DFT results

## Ge₂SeO₃ (space group P2₁)
GGA-PBEsol results
enthalpy of mixing ΔH_mix from the P41212 end members GeO₂ and GeSe₂: 48.68 meV per atom